Simulation summary

Mg2Rh3Si (space group Cmmm) / r2SCAN / enthalpy of formation: -0.77 eV/atom
PdCu5 (space group Cmmm) / r2SCAN / V/N: 12.1 Å^3/atom